DFT results

Compound; Space group; Case; Method; Remark; Result
Y4AlCl5; P-1; neutral Cl vacancy (site 3 of 3), 30-atom cell, from the pure elements; HSE06; doubtful: it includes the strain energy of another functional's geometry; energy of formation 4.43 eV
Cu2Si; P-62m, No. 189; neutral interstitial H atom, supercell of 27 atoms, under copper-rich conditions; r²SCAN; -; energy of formation 1.56 eV
TiHf2NbO8; Pmm2, No. 25; -; PBEsol+DMFT; -; "largest persistent d-electron local moment in the paramagnet 0.090 μ_B; largest instantaneous d-electron local moment 1.435 μ_B"
Au3Zn; P-6m2, No. 187; substitutional Cd on the Zn site, 1 of 9 replaced; HLE17; doubtful; density of states within about 0.4 eV of the Fermi energy 0.307 states/eV per atom